{"compound": "CNNbZr", "space_group": "P3m1", "method": "PET-OMAD-S (machine-learned potential)", "B_0 [GPa]": 246}
{"compound": "Ge13Sn", "space_group": "Cm", "method": "GFN1-xTB (tight binding)", "calculated HOMO-LUMO energy gap ΔE_HL [eV]": 0.000}
{"compound": "PbSnO3", "space_group": "R-3c", "system": "(11-20) surface, 5.8 Å film", "method": "hybrid DFT (HSE06)", "average nearest-neighbour interatomic distance [Å]": 2.035, "height difference between the highest and lowest nuclei in the film [Å]": 4.466, "minimum nearest-neighbour distance [Å]": 1.978}
{"compound": "YTi2Al4", "space_group": "I4/mmm", "system": "neutral Ti vacancy, 28-atom cell, from the pure elements", "method": "DFT (LDA)", "remark": "doubtful: it includes the strain energy of another functional's geometry", "formation energy [eV]": 2.68}
{"compound": "AlC2SnTi4", "space_group": "P-6m2", "system": "(11-20) face, thickness t = 4.6 Å", "method": "HSE12s", "calculated energy gap [eV]": 0.00}
{"compound": "Al4TaTi", "space_group": "I-4m2", "system": "neutral aluminum monovacancy (next to 8 Al and 4 Ta), simulation box of 24 atoms", "method": "TM", "N(E) within ~0.4 eV of E_F [states/eV per atom]": 0.481}
{"compound": "Ba2CaFeSe6", "space_group": "C2/m", "method": "DFT (PBEsol)", "net spin moment [μ_B/atom]": 0.38}
{"compound": "Co2GaIr", "space_group": "F-43m", "system": "(110) face, thickness t = 6.2 Å", "method": "DFT (r2SCAN)", "surface energy γ [J m⁻²]": 1.78}